DFT results

At the PBEsol ΔSCF on r2SCAN+rVV10 geometries level, an O atom (in a molecule with no bond to the surface; bonded to C; accepting 2 H bonds from O) of intact adsorbed CF3COOH on silanol-terminated SiO2 (α-cristobalite, (101) face) with 4.9 single ≡Si–OH sites per nm² (surface coverage 0.61 nm⁻²) (remark: its lab check passed, but had no case like this) shows an E_B(O 1s) (adsorbate-free surface E_vac = 0, calibrated to one experimental line) of 538.89 eV and a XPS chemical shift of O 1s from the substrate component of 0.95 eV.